Simulation summary

Crystal	Symmetry	Case	Functional	Calculated VBM–CBM gap [eV]
Hg2SSe	Cm	+0.8% biaxial strain in the (010) plane	r2SCAN	0.00
TiAl3-type VPd3	-	(001) plane strained biaxially by +2.4%, remaining dimensions unchanged	PBEsol	0.00